First-principles data

YCoAl5 [P4/mmm], neutral Al-on-Co antisite, 28-atom cell, from the pure elements | OFR2 (remark: doubtful: it includes the strain energy of another functional's geometry) | defect formation energy 2.47 eV
trigonal Pt3SeTe5 [P31m], neutral Te-on-Pt antisite defect (Te_Pt), 27-atom cell, from the pure elements | PBEsol | defect formation energy 1.98 eV
monoclinic Sc2Cu2Si3 [P2_1/m], neutral Cu-on-Sc antisite defect (Cu_Sc) (9-fold site), 28-atom cell, from the pure elements | PET-OMat-S (machine-learned potential) | defect formation energy 3.20 eV
YCoIn5 [P4/mmm], neutral In-on-Y antisite, 28-atom cell, from the pure elements | LDA (remark: doubtful: it includes the strain energy of another functional's geometry) | defect formation energy 3.16 eV